Calculated properties

When SiH2Cl2* on Si-terminated CoSi2(111) precovered by PF3* at 1.8 nm⁻² (A = 1.12 nm²) is calculated with optB88-vdW//rev-vdW-DF2 (remark: the same calculation in rev-vdW-DF2 missed its lab check on clean surfaces), the adsorption energy (negative if bound) is -0.55 eV and the change in adsorption energy from the clean surface (positive if weaker) is -0.10 eV. When H2O on the COD-covered Ru(0001) surface (1.3 COD nm⁻²) (1.59 nm² cell, cod: 1,5-cyclooctadiene) is calculated with r2SCAN+rVV10//rev-vdW-DF2 (remark: the same calculation in rev-vdW-DF2 missed its lab check on clean surfaces), the adsorption energy (negative if bound) is -0.63 eV.